At the GGA-PBEsol level, Sn-doped antipolar orthorhombic Pbca Hf₀.₅Zr₀.₅O₂ with 6.25% of the cation sites occupied by Sn (in-plane lattice fixed to the polar phase's (001) plane at +2% biaxial strain, most stable orientation of this phase, one Hf₁₅Zr₁₅Sn₂O₆₄ special quasirandom structure) (remark: not checked against measurements) shows a shortest pseudocubic lattice parameter of 4.926 Å, a second-longest pseudocubic lattice parameter of 5.133 Å and a maximum pseudocubic lattice parameter of 5.353 Å. At the r²SCAN with HSE06 band edges level, W on Al's site in luzonite Ga3AlAs4 in P-43m (an ordered alloy, with the pure elements as reservoirs) (remark: not checked against measurements) shows an E_form (EF at midgap) of 3.72 eV and an equilibrium charge state for a mid-gap Fermi level of 1 e.